alpha-LiFeO2-type InLiO₂ / DFT-PBEsol / energy of formation -1.78 eV/atom